Simulation summary

When Mn3CuZn4 (Im-3m) is calculated with MS2, the density of states within about 0.4 eV of the Fermi level is 0.370 states/eV per atom and the largest spin moment on one atom is 3.549 μB.
When a sheet of FeNbS4 is calculated with LDA (remark: not the ground state), the density of states within about 0.4 eV of the Fermi level is 0.654 states/eV per atom and the largest spin moment on one atom is 0.768 μB.